{"formula": "cubic Y2O3", "sg": "Ia-3", "case": "N on O's site next to a vacancy of Y, charge 0, spin 1, on the Y site with 6 O at a mean 2.28 Å, about C1 symmetry, nucleus: Y with 6 O at 2.18 to 2.63 Å, 3.42 Å from the atom with the most spin, mean of 2 alike", "xc": "DD-PBE0 on HSE06 geometries", "remark": "the isotropic part lacks core polarization", "isotropic ⁸⁹Y hyperfine coupling a [MHz]": -3.23, "axial ⁸⁹Y hyperfine coupling b (A∥ = a + 2b) [MHz]": -0.52}